First-principles data

1. low-density a-InGaZnO4 model with ρ = 5.24 g·cm⁻³, O atom (bonded to 3 In at 2.05 to 2.18 Å), sample 3, generated by quenching, no defect introduced: LAK on r²SCAN geometries (remark: such values missed their lab check; a learned potential made the glass) quadrupole coupling C_Q of ¹⁷O 2.85 MHz